formula	symmetry	functional	density of states within about 0.2 eV of the Fermi level [states/eV per atom]	mean Fermi velocity [10⁵ m/s]
TiAgAl2	P4mm, No. 99	LAK	0.485	4.254